Computed values

aqueous-phase HCl attack cleaving the Ge–N linkage of the GeF3-NHGe(OH)3 cluster representing an oxidized germanium nitride surface, 3 further explicit waters, etchant at 1 mol/L, its parts already together, associative path | ωB97M-V/SMD//B3LYP-D4 (remark: this method missed its lab check; no saddle was found, so a constrained structure stands in for it) | electronic energy of the fifth transition state relative to the separated reactants (Ge-N breaks): -91.4 kJ/mol
Al0.67Sc0.33N in the zinc blende structure with silicon occupying 4.17% of the cation sites and carbon 4.17% of the anion sites, stress-free, one quasi-random Al30Sc16Si2C2N46 cell | DFT-PBEsol (remark: not checked against measurements) | energy relative to the wurtzite phase: 97.7 meV per formula unit
gas-phase reaction Ta(N(CH3)2)5 + HI → Ta(N(CH3)2)4I + HN(CH3)2 | PW6B95-D3(BJ)//ωB97X-D3(BJ) (remark: the same calculation in ωB97M-V missed its lab check on transition metals' reaction enthalpies) | reaction enthalpy at 298 K: -93.7 kJ/mol
aqueous-phase scission of the silicon–germanium bond in SiH2(GeH3)-GeH3 (a molecular model for SiGe) by HF, 6 further explicit waters, etchant at 1 mol/L, associative path | r2SCAN-D4/SMD//B3LYP-D4 (remark: this method missed its lab check; the change with temperature is unreliable; rough, as its top isn't a saddle; ωB97M-V's barriers for Ge and SiGe are far above those from measured etch rates) | log10 of the Eyring rate per bond in s⁻¹ (80 °C, 1 mol/L of etchant): -1.9
gas-phase proton-transfer reaction SiHCl3 + HBr → SiHBrCl2 + HCl | CCSD(T)//ωB97X-D3(BJ) | reaction enthalpy at 298 K: 5.7 kJ/mol
Ge(OGeH3)2(GeH3)-GeH3 + HF2⁻ in water, Ge-Ge bond cleavage (cluster model of native-oxide-capped germanium), 3 further explicit waters, etchant at 1 mol/L, direct path with no adduct | LC-ωPBE-D3(BJ)/SMD//B3LYP-D4 (remark: this method missed its lab check; in ωB97M-V/SMD it lies below a neighboring minimum, so is no barrier from that side) | Gibbs energy of the third transition state relative to the separated reactants (H transfer, 25 °C): 123.2 kJ/mol
amorphous Ga-Zn oxide (Ga:Zn = 5:1), Zn atom (bonded to 4 O at 1.93 to 2.06 Å), defect-free, quenched sample 5 | r2SCAN with semicore states (remark: such values missed their lab check; a learned potential made the glass) | quadrupole coupling C_Q of ⁶⁷Zn: 25.6 MHz
near-interface V_O–H complex for a-Al2O3 on SnO(001), 1.1 Å into the amorphous Al2O3 from interface 1 | r2SCAN+rVV10 (remark: one site in one model; shallow levels aren't counted; a nearby site is lower; a lower state of another sort isn't counted) | stable charge across the gap of SnO: 1 e
bond-breaking step CH3CH(CH3)OH* → CH3C(CH3)OH* + hydrogen adatom on ruthenium (0001) with a preadsorbed PF3 density of 2.9 nm⁻², 1.02 nm² cell | rev-vdW-DF2 (remark: this method missed its lab check on clean surfaces' barriers; any barrier to entering the layer is left out) | energy of the transition state relative to the gas-phase reactant: -0.27 eV
P at the Σ9 (114)[1-10] symmetric tilt grain boundary in bcc W, interstitial, 4.69 solute atoms per nm² | PBEsol + Landauer transport (remark: the same calculation in r2SCAN missed its lab check on pure metals' clean boundaries; the solute changed the boundary's structure; may not be converged) | specific resistance added to the clean boundary's: 0.53 fΩ m² | specific resistance: 1.75 fΩ m² | mean electron reflection probability: 62.5 % | Landauer conductance per area: 0.3566 ×10¹⁵ S/m²
first-formed intermediate in the aqueous reaction of HF with the SiCN model cluster SiF3-NHSi(CH3)3 that cleaves the silicon–nitrogen bond, 3 further explicit waters, etchant at 1 mol/L, associative path; at this point: adduct | B3LYP-D4/C-PCM | Si-N distance (bond to the leaving group): 1.748 Å
zinc-blende InP (space group F-43m), S on P's site next to a vacancy of In, charge 0, spin 1, about Cs symmetry, nucleus: P with 4 In at 2.56 Å, 4.05 Å from the atom with the most spin, mean of 2 alike | DD-PBE0 on HSE06 geometries (remark: the ground state is unsure; the isotropic part lacks core polarization) | isotropic ³¹P hyperfine coupling a: 12.6 MHz | axial ³¹P hyperfine coupling b (A∥ = a + 2b): 8.80 MHz